MACE-MPA-0 (machine-learned potential) run on ordered Cd0.25Zn0.75O (space group P4/mmm) finished: formation energy = -1.30 eV atom⁻¹
r2SCAN+rVV10 run on ordered Sr0.5Ca0.5HfO3 (space group I-42m) (remark: doubtful: it includes the strain energy of another functional's geometry) finished: formation energy = -3.78 eV atom⁻¹
SevenNet-l3i5 (machine-learned potential) run on AlAs3Sb2 (space group P3m1) finished: formation energy = -0.06 eV atom⁻¹
PBE run on GeLaPt2Si (space group Pmm2) finished: formation energy = -1.01 eV atom⁻¹
PBE run on LuNbO4 (lutetium niobium oxide) (space group P-4m2) (remark: doubtful: it includes the strain energy of another functional's geometry) finished: formation energy = -3.06 eV atom⁻¹
PET-OMAD-S (machine-learned potential) run on In4NAs2Sb (space group Pmm2) finished: formation energy = 0.04 eV atom⁻¹
PBEsol run on Li-Au-Sn-Pb compound Li4Au2SnPb (space group R3m) finished: formation energy = -0.47 eV atom⁻¹
PET-OMat-S (machine-learned potential) run on NaGaSe2 (space group I4/mcm) finished: formation energy = -0.84 eV atom⁻¹
rev-vdW-DF2 run on Al3B2N6Y (space group Cm) finished: formation energy = -1.01 eV atom⁻¹
PBEsol run on Ti2NbVSe8 (space group Pmmm) finished: formation energy = -0.80 eV atom⁻¹
LDA run on Al2NP (space group P3m1) (remark: doubtful: it includes the strain energy of another functional's geometry) finished: formation energy = -0.87 eV atom⁻¹
PBE run on LiMnP2 (space group P21/c) finished: formation energy = -0.33 eV atom⁻¹
PBE run on Mg-Pt-Pb compound Mg2PtPb (space group P63/mmc) (remark: doubtful: it includes the strain energy of another functional's geometry) finished: formation energy = -0.37 eV atom⁻¹
PBE run on LiInBiCl (lithium indium bismuth chloride) (space group P-6m2) finished: formation energy = -0.35 eV atom⁻¹
PET-MAD-S 1.6 (machine-learned potential) run on ordered Ge0.375Si0.625 (space group Cm) finished: formation energy = 0.00 eV atom⁻¹
PBE+D3(BJ) run on MgCdZnS3 (magnesium cadmium zinc sulfide) (space group P3m1) (remark: doubtful: it includes the strain energy of another functional's geometry) finished: formation energy = -1.01 eV atom⁻¹
r2SCAN run on ordered Ge0.5Si0.5O2 (space group P321) (remark: doubtful: it includes the strain energy of another functional's geometry) finished: formation energy = -2.38 eV atom⁻¹
r2SCAN run on FeHSe2 (space group P-1) (remark: doubtful: it includes the strain energy of another functional's geometry) finished: formation energy = 0.01 eV atom⁻¹
optB88-vdW run on La-Sc-Ir compound LaScIr4 (space group F-43m) finished: formation energy = -0.74 eV atom⁻¹
rVV10 run on I2PPbY (space group P-6m2) finished: formation energy = -0.71 eV atom⁻¹
PBE run on ordered NaTa0.5Nb0.5O3 (space group R3) finished: formation energy = -2.56 eV atom⁻¹
r2SCAN run on Ge2SeTe (space group Cm), Cm order with 39% unlike pairs finished: formation energy = -0.09 eV atom⁻¹
LAK run on Li2HOI (space group Pnma) finished: formation energy = -1.64 eV atom⁻¹
r2SCAN run on BGaSb2 (space group P-4m2) finished: formation energy = 0.20 eV atom⁻¹